Simulation summary

KCa2AcSe4 (space group P2/m, No. 10) was studied in r²SCAN+rVV10 shifted to the HSE06 gap, where its long-wavelength refractive index equals 2.26, its high-frequency dielectric constant ε∞ equals 5.09, its refractive index at 589 nm equals 2.39, its birefringence in the long-wavelength limit equals 0.059, its optical birefringence at 589 nm equals 0.074 and its direct-transition absorption onset at α = 1 × 10⁴ cm⁻¹ equals 3.24 eV.
Within r²SCAN+rVV10 shifted to the HSE06 gap, Ba2MgHfSe5 (space group Cmc2_1, No. 36) is found to have a long-wavelength refractive index of 2.50, a high-frequency dielectric constant ε∞ of 6.27, a refractive index at 589 nm of 2.77, a birefringence in the long-wavelength limit of 0.157, an optical birefringence at 589 nm of 0.334 and a direct-transition absorption onset at α = 1 × 10⁴ cm⁻¹ of 2.04 eV.